First-principles data

HISS+SOC predicts that CaPtH4 (100) [Immm] (7.7-Å-thick slab) has a conduction band minimum below the vacuum level of 3.36 eV.
SevenNet-0 (machine-learned potential) predicts that a molybdenum-on-tin substitution in NaCl-type tin monoselenide (1 of 16 replaced) has a ΔE_sub of 0.89 eV.